First-principles data

DFT (PBE) predicts that the (001) surface plane of modderite (CoAs) (t_film = 8.8 Å) has a density of states within about 0.2 eV of the Fermi level of 0.510 states/eV per atom and a largest spin moment on one atom of 0.001 μB.
DFT (PBEsol) predicts that the (10-10) surface of SiC (P63/mmc) (12.4 Å film) has a density of states within about 0.2 eV of the Fermi level of 0.367 states/eV per atom.
DFT (LDA) predicts that the (101) surface of CoNiSi4 (P4/mmm) (12.3 Å film) has a density of states within about 0.2 eV of the Fermi level of 0.263 states/eV per atom.
DFT (PBE) gives the (010) surface plane of HfZrNbN3 (#44) (t_film = 6.7 Å) (remark: doubtful) a density of states within about 0.2 eV of the Fermi level of 0.365 states/eV per atom.
DFT (PBE) gives the (11-20) surface plane of PtSeTe (#164) (t_film = 5.9 Å) (remark: doubtful) a density of states within about 0.2 eV of the Fermi level of 0.405 states/eV per atom.
WC gives MoP (#187) a density of states within about 0.2 eV of the Fermi level of 0.407 states/eV per atom and a mean Fermi velocity of 6.015 10⁵ m/s.
DFT (PBEsol) gives VZn3 (#221) a density of states within about 0.2 eV of the Fermi level of 0.472 states/eV per atom and a mean Fermi velocity of 3.742 10⁵ m/s.
DFT (PBEsol) gives the (100) surface of Pd4ZnAl (Pmn21) (8.1 Å film) a density of states within about 0.2 eV of the Fermi level of 0.386 states/eV per atom.
DFT (PBEsol) gives a slab cut parallel to the (100) plane of TiGeSb (ca. 7 Å thick, outermost antimony exchanged for tin) a density of states within about 0.2 eV of the Fermi level of 0.890 states/eV per atom.
DFT (r2SCAN) predicts that the (010) surface plane of CoNiB2 (#38) (t_film = 7.2 Å) has a density of states within about 0.2 eV of the Fermi level of 0.543 states/eV per atom.
optB88-vdW gives CrCo2Si (Fm-3m) a density of states within about 0.2 eV of the Fermi level of 0.542 states/eV per atom, a mean Fermi velocity of 1.965 10⁵ m/s and a largest spin moment on one atom of 1.978 μB.
DFT (LDA) gives the (110) surface of Rh (Fm-3m) (8.0 Å film) a density of states within about 0.2 eV of the Fermi level of 1.611 states/eV per atom.
DFT (PBE) gives the (101) surface plane of NiRu (#123) (t_film = 8.5 Å) a density of states within about 0.2 eV of the Fermi level of 1.550 states/eV per atom.
DFT (LDA) predicts that a free-standing 2D crystal of HfSTe (#156) (1 monolayer) has a density of states within about 0.2 eV of the Fermi level of 0.235 states/eV per atom.
DFT (PBE) predicts that the (010) surface plane of ordered W0.5Mo0.5 (#65) (t_film = 9.0 Å) has a density of states within about 0.2 eV of the Fermi level of 0.876 states/eV per atom.
r²SCAN+rVV10 gives the (100) surface plane of tetragonal rutile VO2 (t_film = 6.8 Å) a density of states within about 0.2 eV of the Fermi level of 0.346 states/eV per atom and a spin polarisation near the Fermi level of 100 %.
r²SCAN+SOC gives the (100) surface plane of VWMoSi6 (#42) (t_film = 4.5 Å) a density of states within about 0.2 eV of the Fermi level of 0.637 states/eV per atom.
DFT (r2SCAN) predicts that the (10-10) surface plane of In (#194) (t_film = 5.7 Å) has a density of states within about 0.2 eV of the Fermi level of 0.451 states/eV per atom.
DFT (LDA) gives a sheet of WMoS2Te2 (Pm) (2 layers) a density of states within about 0.2 eV of the Fermi level of 0.347 states/eV per atom.
DFT (PBEsol) predicts that a slab cut parallel to the (100) plane of Hf2Pd (~8 Å thick) has a density of states within about 0.2 eV of the Fermi level of 0.792 states/eV per atom.
DFT (PBEsol) predicts that a (110) film of AuCu (about 10 Å thick, with Ti for the outermost Au) (remark: doubtful) has a density of states within about 0.2 eV of the Fermi level of 0.989 states/eV per atom.
DFT (PBE) predicts that the (11-20) surface plane of CrN (#187) (t_film = 6.6 Å) (remark: doubtful) has a density of states within about 0.2 eV of the Fermi level of 0.926 states/eV per atom.
DFT (PBEsol) predicts that the (110) surface plane of Ru (#225) (t_film = 6.7 Å) has a density of states within about 0.2 eV of the Fermi level of 1.232 states/eV per atom.
DFT (PBE) predicts that the (001) surface plane of RuCu2 (#139) (t_film = 11.6 Å) has a density of states within about 0.2 eV of the Fermi level of 0.953 states/eV per atom.